Simulation summary

We ran CCSD(T)//ωB97X-D3(BJ) on gaseous CF3CHFCF3 (name: 1,1,1,2,3,3,3-heptafluoropropane) and found that its VIE is 13.91 eV and its adiabatic IP is 12.53 eV. We ran PBE0-D3(BJ)//ωB97X-D3(BJ) on gaseous HfCl3(hmds) (name: (bis(trimethylsilyl)amido)trichlorohafnium) (remark: not checked against measurements) and found that its VIE is 9.01 eV, its adiabatic IP is 8.54 eV, its electron affinity (vertical) is 0.21 eV, its EA_ad is 0.87 eV and its E(neutral) − E(anion) at the anion's equilibrium geometry is 1.86 eV. We ran PBE0-D3(BJ)//ωB97X-D3(BJ) on gaseous Hf(NHtBu)(OMe)3 (name: (tert-butylamido)trimethoxohafnium) (remark: not checked against measurements) and found that its VIE is 7.81 eV and its adiabatic IP is 7.33 eV. We ran r2SCAN-D4//ωB97X-D3(BJ) on gaseous AsMe2(OSiMe3) (name: dimethyl(trimethylsiloxy)arsine) (remark: not checked against measurements) and found that its VIE is 8.32 eV and its adiabatic IP is 7.80 eV.